First-principles data

Crystal	Symmetry	Case	Functional	Electronic dielectric constant supplied to AMSET
Cu2MgO4	I41/amd	-	perturbation theory (r2SCAN+U)	5.7
stannite Cu₂HgSiTe₄	-	temperature: 600, bands: hse06, carriers: electrons, doping: 19	perturbation theory (r2SCAN)	13.6